Computed values

Calculations on Mg$_{13}$Fe [C2/m] with r2SCAN meta-GGA yield a net magnetic moment μ of 0.00 μB/atom. Calculations on Ba$_{2}$SrOsO$_{6}$ [I4/m] with r2SCAN meta-GGA yield a Ba 5p orbital occupancy per atom of 5.9, a barium 5p band centre (filled states only, Fermi level at zero) of -12.27 eV, an Os 5d orbital occupancy per atom of 4.9, an osmium 5d band centre (filled states only, Fermi level at zero) of -5.27 eV, an O 2p orbital occupancy per atom of 5.0 and an oxygen 2p band centre (filled states only, Fermi level at zero) of -3.25 eV.